Calculations on K$_2$Mg$_2$Si$_2$O$_7$ (P$\bar{3}$1m) (P = 3 GPa) with r2SCAN meta-GGA yield a computed lowest direct band-gap energy E$_{dir}$ of 6.282 eV.
With HSE06 hybrid DFT, we obtain for RbLiCdF6 (P312) (remark: doubtful: a missing or small moment may come from starting with too little spin, or none) a lowest optical phonon frequency at Γ (imaginary shown as negative) of -344.9 cm^-1.
With r2SCAN meta-GGA, we obtain for FrOsF6 (R-3m) a magnetic moment per atom of 0.38 μB per atom.
Calculations on NaSr$_2$InI$_6$ (R3) with r2SCAN meta-GGA yield a one-third of the trace of the high-frequency dielectric tensor of 3.545, a mean long-wavelength refractive index of 1.883 and a n$_e$ − n$_o$ of -0.017.
With AM05, we obtain for Mg$_4$Hg$_2$Se$_4$TeS (Cm) a computed lowest direct band-gap energy E$_{dir}$ of 0.604 eV.
Calculations on Si$_2$CGe (P6$_3$mc) (-0.75% equibiaxial strain in (0001)) with GFN1-xTB (tight binding) yield an average volume per atom of 16.4 Å³/atom.
With MS0, we obtain for CaPdAlSi$_2$ (I$\bar{4}$m2) (+1.2% equibiaxial strain in (100)) a density of states N(E) averaged over approximately E$_F$ ± 0.2 eV of 0.214 states/eV per atom, an E$_{strained}$ − E$_{unstrained}$ of 3.407 meV per atom and a ⟨σ$_∥$⟩ (tension positive) of 2.512 GPa.
Calculations on CeNI (P4/nmm) with r2SCAN+rVV10 yield an average volume per atom of 24.5 Å³/atom.
With GGA-PBEsol, we obtain for D022 VAl$_3$ (I4/mmm) (-0.8% uniaxial deformation along [100]) a density of states N(E) averaged over approximately E$_F$ ± 0.2 eV of 0.250 states/eV per atom, a Fermi-surface average of v$_F$ of 2.009 10⁵ m/s, an E$_{strained}$ − E$_{unstrained}$ of 0.549 meV per atom and a uniaxial stress (tension positive) of -1.531 GPa.
Calculations on CaZn$_2$SiAs (I4mm) with r2SCAN meta-GGA yield a c-axis resistivity–mean free path product of 8.081 10⁻¹⁶ Ω m².
Calculations on ordered Mg$_{0.5}$Zn$_{0.5}$SnO$_3$ (R3) with MACE-MPA-0 (machine-learned potential) (remark: without LO-TO splitting) yield a highest optical phonon frequency at Γ of 596 cm^-1.
Calculations on ScSn$_2$NbO$_6$ (Amm2) with GW (G0W0 from PBE) yield a computed band gap of 3.72 eV.